Simulation summary

Crystal; Space group; Method; Result
C12H10BrNO; P-1, no. 2; r2SCAN+rVV10 shifted to the HSE06 gap; "refractive index at 589 nm in a direction 18° from the a axis 1.61; principal index of refraction at λ = 589 nm with vibration direction 46° from c 1.82; RI at 589 nm (vibration direction 41° from b) 2.18"
KZrF5·H2O; P2_1/c, no. 14; r2SCAN shifted to the HSE06 gap; "refractive index at 589 nm in a direction 43° from the a axis 1.48; real part of the refractive index for E ∥ b at 589 nm 1.49; principal index of refraction at λ = 589 nm with vibration direction 34° from c 1.51"
LiAlVF6; P-31c, no. 163; r2SCAN+U shifted to the HSE06 gap; "no(589 nm) 1.46; n (E ∥ c, λ = 589 nm) 1.44"
SrCuScTe3; P2_1/m, no. 11; r2SCAN+rVV10 shifted to the HSE06 gap; "refractive index at 589 nm in a direction 37° from the a axis 3.22; real part of the refractive index for E ∥ b at 589 nm 3.77; principal index of refraction at λ = 589 nm with vibration direction 51° from c 4.20"
CsLiMoF6; C2, no. 5; r2SCAN+U shifted to the HSE06 gap; "principal index of refraction at λ = 589 nm with vibration direction 43° from c 1.50; real part of the refractive index for E ∥ b at 589 nm 1.51; refractive index at 589 nm in a direction 45° from the a axis 1.53"
Rb2Ca2UO6; C2/m; r2SCAN shifted to the HSE06 gap + SOC; "refractive index n for 589 nm light polarised normal to (001) 1.74; RI at 589 nm (along a) 1.81; real part of the refractive index for E ∥ b at 589 nm 1.83"
ordered BaZr0.5Ti0.5N2; P4mm, no. 99; r2SCAN shifted to the HSE06 gap; "no(589 nm) 2.76; n (E ∥ c, λ = 589 nm) 2.84"
KAuH; C2/m, no. 12; r2SCAN shifted to the HSE06 gap; "real part of the refractive index for E ∥ b at 589 nm 2.10; refractive index at 589 nm in a direction 32° from the a axis 2.14; principal index of refraction at λ = 589 nm with vibration direction 31° from c 2.54"
AgBi2InS5; Cmc2_1, no. 36; r2SCAN shifted to the HSE06 gap + SOC; "RI at 589 nm (along a) 3.74; real part of the refractive index for E ∥ b at 589 nm 3.71; n (E ∥ c, λ = 589 nm) 3.54"
RaHf(PO4)2; C2/m, no. 12; r2SCAN shifted to the HSE06 gap; "real part of the refractive index for E ∥ b at 589 nm 1.66; refractive index at 589 nm in a direction 31° from the a axis 1.67; principal index of refraction at λ = 589 nm with vibration direction 35° from c 1.70"
Cs2SnAs2Se9; P21; r2SCAN+rVV10 shifted to the HSE06 gap; "principal index of refraction at λ = 589 nm with vibration direction 50° from c 2.77; refractive index at 589 nm in a direction 24° from the a axis 2.92; real part of the refractive index for E ∥ b at 589 nm 3.21"
CeAgP4O12; P2_1/c, no. 14; r2SCAN+U shifted to the HSE06 gap; "real part of the refractive index for E ∥ b at 589 nm 1.61; RI at 589 nm (along a) 1.62; refractive index n for 589 nm light polarised normal to (001) 1.64"
CsTlRhF6; P312, no. 149; r2SCAN shifted to the HSE06 gap; "no(589 nm) 0.47; n (E ∥ c, λ = 589 nm) 1.64"
RbPbCrF6; P3, no. 143; r2SCAN+U shifted to the HSE06 gap; "no(589 nm) 1.65; n (E ∥ c, λ = 589 nm) 1.61"
YbBPO5; P3_221, no. 154; r2SCAN shifted to the HSE06 gap + SOC; "no(589 nm) 1.73; n (E ∥ c, λ = 589 nm) 1.74"
C4H8Cl3MnN; Cmc2_1, no. 36; r2SCAN+rVV10 shifted to the HSE06 gap; "RI at 589 nm (along a) 1.64; real part of the refractive index for E ∥ b at 589 nm 1.68; n (E ∥ c, λ = 589 nm) 1.76"